DFT results

[TASK] N on O's site near the interface of amorphous Al2O3 on amorphous In3GaZn2O8, 2.4 Å into the amorphous In3GaZn2O8 from interface 1, at a site bonded to 2 Ga + 1 Zn (remark: one site in one model; the glass itself may hold the carrier; includes a wider rearrangement of the stack; not converged with the cell's size; its depth differs with its charge; the same calculation in HSE06 missed its lab check): (+5/0) charge transition level above the VBM of amorphous In3GaZn2O8 = 0.94 eV